Simulation summary

We ran PBE on Ga2In3P3SbAs (No. 6) and found that its formation energy per atom is -0.21 eV atom⁻¹.